[RS-DDH] CsRbZn2P2 [P-3m1]: calculated lowest direct band-gap energy E_dir = 1.367 eV